| crystal | system | functional | remark | energy difference from the AbbA BaC stacking order [meV per unit cell] |
|---|---|---|---|---|
| GaSe/ZrSSe van der Waals heterostructure with GaSe below and ZrSSe above, AbbA CbA stacked, ZrSSe sequence S-Zr-Se from the bottom | sites labeled bottom to top, uppercase for anions and lowercase for cations, strained to the same lattice parameter | HSE06-D3(BJ) on r2SCAN+rVV10 geometries | not checked against measurements; sensitive to the layer spacing, which this method didn't relax | -20.00 |